Compound & Space group & System & Method & Remark & Specific surface energy [J/m2] \\
\hline
C14 TiZn2 & P63/mmc & (10-12) surface & r²SCAN & - & 1.8 \\
TiTa2C3 & Immm & (010) slab & r²SCAN & - & 1.8 \\
CoNi & R-3m & (0001) slab & r²SCAN & - & 2.2 \\
half-Heusler lithium zinc arsenide & F-43m & (111) slab & r²SCAN & may be polar & 0.6 \\
Er3Co2Ga4 & P-6 & (10-11) slab & r²SCAN & - & 1.5 \\
MgRh2Sb & Fm-3m & (110) slab & r²SCAN & - & 0.8 \\
alpha-zinc pyrovanadate & C2/c & (111) slab & r²SCAN & - & 0.7 \\
CON6 (carbonyl azide) & Pnma & (103) slab & r²SCAN+rVV10 & - & 0.1 \\
Hf3Ni7 & P-1 & (011) slab, non-spin-polarized & r²SCAN & - & 2.3 \\
Co2Sn3Se3 & R-3 & (0001) surface, no spin & r²SCAN & - & 1.0 \\
NaScTe2 & R-3m & (10-11) surface & r²SCAN & - & 0.4 \\
Cd2ZnTe3 & Cc & (101) surface & r²SCAN+rVV10 & - & 0.4 \\
Zr5Pt3 & P63/mcm & (10-12) slab & r²SCAN & - & 1.6 \\
Ta2Be & I4/mcm & (101) surface & r²SCAN & - & 3.0 \\
AgZnInTe3 & C2221 & (110) slab & r²SCAN+rVV10 & - & 0.5 \\
Mg2Ga & P-62c & (10-12) surface & r²SCAN & - & 0.8 \\
SnI2Cl2 & C2/c & (100) surface & r²SCAN+rVV10 & - & 0.1 \\
CrP2O7 & P21 & (12-1) slab & r²SCAN & may be polar & 0.8 \\
TaCoSi & Pnma & (112) slab, non-spin-polarized & r²SCAN & - & 2.8 \\
LiAsTeO6 & P312 & (0001) slab & r²SCAN & may be polar & 0.9 \\
Nb4CoSi & P4/mcc & (100) surface, no spin & r²SCAN & - & 2.8 \\
Heusler Co2ZrSn & Fm-3m & (210) slab & r²SCAN & - & 2.1 \\
LiMgAuSn & F-43m & (111) slab & r²SCAN+rVV10 & - & 0.7 \\
Pt7Cu & Fm-3m & (331) slab & r²SCAN & - & 2.0 \\